First-principles data

| Crystal | Symmetry | Method | Result |
|---|---|---|---|
| PuPt2In7 | I4/mmm | r2SCAN meta-GGA | net moment 0.00 μB per atom |
| Mg5P8 | C2/m, no. 12 | r2SCAN meta-GGA | theoretical least direct gap 1.03 eV |
| MoMnGaC | P-6m2, no. 187 | r2SCAN meta-GGA | resistivity times mean free path along worst axis 24.7 ×10⁻¹⁶ Ω m² |
| V3InSb5 | P6/mmm | r2SCAN+rVV10 | interband ε2 (0.5 eV) 45; interband ε2 (0.75 eV) 43; interband ε2 (1 eV) 28; interband ε2 (1.25 eV) 23; interband ε2 (1.5 eV) 25; interband ε2 (2 eV) 19 |